Relaxed structures from a DFT study of a 6-layer stack of BN in Ab Bc Ab Bc Ca Bc stacking; sites lettered from the bottom, anions in capitals

They can include metastable forms, forms that only their symmetry keeps from distorting, and reference structures, such as a clean host or a free molecule. Many lattices were held, and may come from another functional.

A free-standing sheet (6 B and 6 N atoms), relaxed in r2SCAN+rVV10:
12
Lattice="2.1632 -1.2489 0 2.1632 1.2489 0 0 0 30" pbc="T T F"
N 0 0 6.833
B 1.442 0 6.835
N 1.442 0 10.11
B 2.884 0 10.11
N 0 0 13.37
B 1.442 0 13.37
N 1.442 0 16.628
B 2.884 0 16.629
B 0 0 19.891
N 2.884 0 19.891
N 1.442 0 23.168
B 2.884 0 23.166

A free-standing sheet (6 B and 6 N atoms), relaxed in rev-vdW-DF2:
12
Lattice="2.1726 -1.2544 0 2.1726 1.2544 0 0 0 30" pbc="T T F"
N 0 0 6.84
B 1.448 0 6.841
N 1.448 0 10.113
B 2.897 0 10.113
N 0 0 13.37
B 1.448 0 13.37
N 1.448 0 16.627
B 2.897 0 16.628
B 0 0 19.888
N 2.897 0 19.888
N 1.448 0 23.161
B 2.897 0 23.16

A free-standing sheet (6 B and 6 N atoms), relaxed in optB86b-vdW:
12
Lattice="2.1739 -1.2551 0 2.1739 1.2551 0 0 0 30" pbc="T T F"
N 0 0 6.871
B 1.449 0 6.872
N 1.449 0 10.13
B 2.899 0 10.13
N 0 0 13.376
B 1.449 0 13.376
N 1.449 0 16.622
B 2.899 0 16.622
B 0 0 19.871
N 2.899 0 19.871
N 1.449 0 23.13
B 2.899 0 23.129

A free-standing sheet (6 B and 6 N atoms), relaxed in LDA:
12
Lattice="2.156 -1.2447 0 2.156 1.2447 0 0 0 30" pbc="T T F"
N 0 0 6.929
B 1.437 0 6.931
N 1.437 0 10.156
B 2.875 0 10.156
N 0 0 13.384
B 1.437 0 13.384
N 1.437 0 16.613
B 2.875 0 16.614
B 0 0 19.845
N 2.875 0 19.845
N 1.437 0 23.072
B 2.875 0 23.07
